Simulation summary

## Ru2CoNi [P3m1]
MACE-MPA-0 (machine-learned potential) results
shear modulus (Hill average): 123.7 GPa
Young's modulus (Hill average): 314.4 GPa
elastic constant C11: 433.6 GPa
elastic constant C12: 163.2 GPa
elastic constant C13: 121.7 GPa
elastic constant C33: 388.7 GPa

## GeSn2N4 [P2_1/m]
DFT (PBEsol) results
lattice constant a: 8.518 Å
lattice constant b: 3.308 Å
lattice constant c: 8.606 Å
density: 5.733 g/cm³
mean distance to the nearest neighbour: 1.922 Å
β of the conventional cell: 119.0 °

## ordered Si0.375Ge0.625 [Cm], +0.5% biaxial strain in the (001) plane
MS2 results
calculated smallest direct gap: 0.574 eV

## BaSrZrSnO6 [F-43m]
PET-OMat-S (machine-learned potential) results
volume: 14.6 Å³/atom